We ran PBE perturbation theory on ZIF(Be) with Cl at ligand site 2 and H at sites 4 and 5 and found that its refraction index is 1.423. When Be ZIF with Br at position 2 and H at 4 and 5 is calculated with PBE-D4, the refraction index is 1.464, the static permittivity is 2.34 and the largest pore cavity diameter d_LCD is 8.77 Å. When MgBrCl (space group P-3m1) is calculated with r2SCAN, of the electrons alone, the optical refractive index is 1.696 and the birefringence δ is 0.102. When Mg ZIF with CN at position 2 and N at 4 and 5 is calculated with the DFT code (rVV10), the refraction index is 1.260 and the theoretical density is 0.761 g/cc. We ran r2SCAN, of the electrons alone, at long wavelengths on La2ScAlO6 (space group R-3) and found that its optical refractive index is 2.138 and its birefringence δ is 0.061. When InSn2TaO8 (space group C2/m) is calculated with r2SCAN, of the electrons alone, at long wavelengths, the optical refractive index is 2.091 and the birefringence δ is 0.111. We ran r2SCAN, of the electrons alone, at long wavelengths on Ag2Si2O5 (space group Pc) and found that its optical refractive index is 1.779 and its birefringence δ is 0.106. We ran PBE-D3 on ZIF(Be) with H at ligand site 2 and Br at sites 4 and 5 and found that its refraction index is 1.579 and its largest pore cavity diameter d_LCD is 7.39 Å. We ran PBE-D4 on laumontite-type SiGeO4 incorporating 0 CF2 bridging units and found that its refraction index is 1.484, its static permittivity is 4.02 and its theoretical density is 2.44 g/cc. We ran r2SCAN, of the electrons alone, at long wavelengths on TlCaI3 (space group Pnma) and found that its optical refractive index is 2.126 and its birefringence δ is 0.021. When TON-type SiGeO4 with 0 CH2 bridges is calculated with PBE perturbation theory, the refraction index is 1.509. We ran r2SCAN, of the electrons alone, at long wavelengths on YInSe2 (space group R-3m) and found that its optical refractive index is 2.878 and its birefringence δ is 0.210. We ran PBE-D3 on ATO-type SiO2 with 4 CH2 bridges and found that its refraction index is 1.532, its static permittivity is 3.91 and its theoretical density is 1.99 g/cc. We ran PBE perturbation theory on Be ZIF with Br at position 2 and Cl at 4 and 5 and found that its refraction index is 1.570. When Be-based ZIF bearing Br at ring positions 2, 4 and 5 is calculated with PBE-D3, the refraction index is 1.632, the static permittivity is 3.02 and the largest pore cavity diameter d_LCD is 8.32 Å. When ZIF(Be) with Br at ligand site 2 and F at sites 4 and 5 is calculated with PBE-D4, the refraction index is 1.455, the static permittivity is 2.37 and the largest pore cavity diameter d_LCD is 9.11 Å. We ran PBE perturbation theory on Zn ZIF with Cl at position 2 and H at 4 and 5 and found that its refraction index is 1.356.